{"compound": "orthorhombic Pd2Al intermetallic", "space_group": "Pnma, No. 62", "method": "AM05", "density of electronic states g(E) within roughly 0.4 eV on either side of the Fermi level [states/eV per atom]": 0.353}
{"compound": "monoclinic La2Au7Al3 intermetallic", "space_group": "P2/m, No. 10", "system": "B_i^×, 24-atom cell", "method": "DFT-HSE06", "density of electronic states g(E) within roughly 0.4 eV on either side of the Fermi level [states/eV per atom]": 0.331}
{"compound": "triclinic magnesium zirconium nitride MgZr6N", "space_group": "P-1, No. 2", "system": "Ti_Zr (14-fold site), 1 in 18", "method": "DFT-PBEsol", "density of electronic states g(E) within roughly 0.4 eV on either side of the Fermi level [states/eV per atom]": 0.992}
{"compound": "orthorhombic tantalum boride Ta3B4", "space_group": "Immm, No. 71", "system": "Pd_Ta (7-fold site), 1 in 15", "method": "DFT-r2SCAN", "density of electronic states g(E) within roughly 0.4 eV on either side of the Fermi level [states/eV per atom]": 0.243}
{"compound": "tetragonal calcium platinum gold nitride Ca2PtAuN", "space_group": "P4/mmm, No. 123", "system": "C_N, 1 in 8", "method": "DFT-r2SCAN", "density of electronic states g(E) within roughly 0.4 eV on either side of the Fermi level [states/eV per atom]": 0.390}
{"compound": "tetragonal MoPt9Cu2 intermetallic", "space_group": "P4/mmm, No. 123", "method": "DFT-PBEsol", "density of electronic states g(E) within roughly 0.4 eV on either side of the Fermi level [states/eV per atom]": 0.968}
{"compound": "monoclinic ScZn4Ga2 intermetallic", "space_group": "P2/m, No. 10", "method": "r2SCAN+D3(BJ)-ATM", "density of electronic states g(E) within roughly 0.4 eV on either side of the Fermi level [states/eV per atom]": 0.285}
{"compound": "tetragonal lanthanum nickel germanide LaNiGe3", "space_group": "I4mm, No. 107", "system": "Al_Ge (5-fold site), 1 in 15", "method": "DFT (LDA)", "density of electronic states g(E) within roughly 0.4 eV on either side of the Fermi level [states/eV per atom]": 0.302}